Calculated properties

With HSE06+SOC, we obtain for the GaAs$_{0.375}$Sb$_{0.625}$/AlAs interface on a (110) In$_{0.625}$Al$_{0.375}$P substrate an electron barrier from the first layer into the second of 0.0610 eV, a hole barrier from the first layer into the second of 1.31 eV, a computed first layer's gap of 0.578 eV and a computed second layer's gap of 1.95 eV.
Calculations on the In$_{0.1875}$Ga$_{0.8125}$N/GaN interface on a (0001) Al$_{0.1875}$Ga$_{0.8125}$N substrate with HSE06+SOC yield an electron barrier from the first layer into the second of 0.558 eV, a computed first layer's gap of 2.39 eV and a computed second layer's gap of 3.25 eV.
Calculations on the Si$_{0.6875}$Ge$_{0.3125}$/Si interface on a (110) Si substrate with HSE06+SOC yield an electron barrier from the first layer into the second of -0.0657 eV, a hole barrier from the first layer into the second of 0.341 eV, a computed first layer's gap of 0.848 eV and a computed second layer's gap of 1.12 eV.
With HSE06+SOC, we obtain for the In$_{0.4375}$Ga$_{0.5625}$As/In$_{0.4375}$Al$_{0.5625}$P interface on a (001) In$_{0.25}$Ga$_{0.75}$As substrate an electron barrier from the first layer into the second of 0.470 eV, a hole barrier from the first layer into the second of 0.757 eV, a computed first layer's gap of 0.747 eV and a computed second layer's gap of 1.97 eV.
With HSE06+SOC, we obtain for InAs0.9375Sb0.0625/In0.25Al0.75As0.5625Sb0.4375 on InAs(001) an electron barrier from the first layer into the second of 1.13 eV, a hole barrier from the first layer into the second of 0.0259 eV, a computed first layer's gap of 0.212 eV and a computed second layer's gap of 1.36 eV.
Calculations on the InAs$_{0.75}$P$_{0.25}$/In$_{0.25}$Al$_{0.75}$As interface on a (001) InP substrate with HSE06+SOC yield an electron barrier from the first layer into the second of 0.864 eV, a hole barrier from the first layer into the second of 0.318 eV, a computed first layer's gap of 0.570 eV and a computed second layer's gap of 1.75 eV.
With a dielectric-dependent hybrid+SOC, we obtain for β-Al0.25In0.25Ga1.5O3/β-Al1.5Ga0.5O3 on β-Al0.5Ga1.5O3(010) an electron barrier from the first layer into the second of 1.56 eV, a computed first layer's gap of 5.06 eV and a computed second layer's gap of 6.78 eV.
With HSE06+SOC, we obtain for the Zn$_{0.5625}$Cd$_{0.4375}$Se/MgSe interface on a (001) Zn$_{0.75}$Cd$_{0.25}$Se substrate an electron barrier from the first layer into the second of 0.878 eV, a hole barrier from the first layer into the second of 0.873 eV, a computed first layer's gap of 1.79 eV and a computed second layer's gap of 3.54 eV.
With a dielectric-dependent hybrid+SOC, we obtain for β-In0.25Ga1.75O3/β-Al0.5In0.5GaO3 on β-In0.25Ga1.75O3(−201) an electron barrier from the first layer into the second of 0.207 eV, a computed first layer's gap of 4.76 eV and a computed second layer's gap of 4.73 eV.
Calculations on GaAs/In0.125Al0.875As on In0.0625Ga0.9375As(001) with HSE06+SOC yield an electron barrier from the first layer into the second of 0.205 eV, a hole barrier from the first layer into the second of 0.465 eV, a computed first layer's gap of 1.24 eV and a computed second layer's gap of 1.91 eV.
With HSE06+SOC, we obtain for the GaAs$_{0.6875}$Sb$_{0.3125}$/Al$_{0.875}$Ga$_{0.125}$As interface on a (001) Al$_{0.75}$Ga$_{0.25}$As substrate an electron barrier from the first layer into the second of 0.0966 eV, a hole barrier from the first layer into the second of 0.984 eV, a computed first layer's gap of 0.902 eV and a computed second layer's gap of 1.98 eV.
With HSE06+SOC, we obtain for CdS0.375Se0.5625Te0.0625/Zn0.5Cd0.5Te on ZnTe(001) an electron barrier from the first layer into the second of 0.984 eV, a hole barrier from the first layer into the second of -0.873 eV, a computed first layer's gap of 1.43 eV and a computed second layer's gap of 1.54 eV.
Calculations on In0.25Ga0.75As0.25Sb0.75/In0.25Al0.1875Ga0.5625As0.25Sb0.75 on InAs(001) with HSE06+SOC yield an electron barrier from the first layer into the second of 0.203 eV, a hole barrier from the first layer into the second of 0.0936 eV, a computed first layer's gap of 0.347 eV and a computed second layer's gap of 0.643 eV.
Calculations on the Hg$_{0.6875}$Zn$_{0.3125}$Se$_{0.25}$Te$_{0.75}$/Zn$_{0.125}$Cd$_{0.875}$Se$_{0.375}$Te$_{0.625}$ interface on a (001) CdTe substrate with HSE06+SOC (remark: a layer has next to no gap) yield an electron barrier from the first layer into the second of 0.615 eV, a hole barrier from the first layer into the second of 0.397 eV, a computed first layer's gap of 0.0489 eV and a computed second layer's gap of 1.06 eV.
With HSE06+SOC, we obtain for the In$_{0.3125}$Al$_{0.6875}$N/AlN interface on a (0001) GaN substrate an electron barrier from the first layer into the second of 1.62 eV and a computed second layer's gap of 5.08 eV.
With HSE06+SOC, we obtain for the In$_{0.1875}$Ga$_{0.8125}$P/ZnS$_{0.25}$Se$_{0.75}$ interface on a (110) In$_{0.125}$Ga$_{0.875}$P substrate (remark: this method failed a lab check: barrier for electrons) an electron barrier from the first layer into the second of -0.118 eV.